DFT results

According to transition-state theory on r2SCAN+rVV10, the reaction Al-O-H* + LaCp3 → Al-O-La(C5H5)2* + CpH (next cycle's ligand exchange; following O-H* + AlMe3 → O-AlMe2* + CH4 and then O-AlMe2* + H2O → O-AlMe(OH)* + CH4 and then O-AlMe(OH)* + H2O → O-Al(OH)2* + CH4; the grafted Al is bonded to one O and one OH of the surface) on low-cristobalite SiO2(101) carrying 4.9 single (Q³) SiOH groups per 100 Å² (1.63 nm² supercell) (remark: this method missed its lab check on barriers; the products lie above the transition state; the reference surface relaxed to a lower form; the starting fragment isn't quite the equation's) has a log_10 k(100 °C) for barrier crossing by the adsorbed reactant (k in s⁻¹) of 8.4, a log_10 k(200 °C) for barrier crossing by the adsorbed reactant (k in s⁻¹) of 9.4, a log_10 k(300 °C) for barrier crossing by the adsorbed reactant (k in s⁻¹) of 10.0 and a log_10 k(400 °C) for barrier crossing by the adsorbed reactant (k in s⁻¹) of 10.5. According to transition-state theory on HSE06-D3(BJ)//r2SCAN+rVV10, the reaction Ga(CH3)3(g) → Ga(CH3)2* + CH3* (dissociative adsorption; Ga(CH3)2 goes to the Ge rest atom and CH3 to the Ge adatom) at an adatom and the nearest rest atom (bare Ge and bare Ge) on clean Ge(111)-(2×2) with adatoms (1.66 nm² surface cell) (remark: r2SCAN+rVV10 missed its lab check on barriers) has a base-10 logarithm of the rate constant (s⁻¹) at 300 °C, with the adsorbed state as the initial state of 9.9, a base-10 logarithm of the rate constant (s⁻¹) at 400 °C, with the adsorbed state as the initial state of 10.3 and a base-10 logarithm of the rate constant (s⁻¹) at 500 °C, with the adsorbed state as the initial state of 10.7.